First-principles data

According to HSE06 hybrid DFT, a Ni<sub>Pt</sub><sup>0</sup> center (next to 1 Ge, 4 Ni, 4 Pt and 4 Si) in Pt<sub>2</sub>Ni<sub>2</sub>GeSi in #99 (24-atom cell) has an average DOS within approximately ±0.4 eV of the Fermi level of 0.127 states/eV per atom.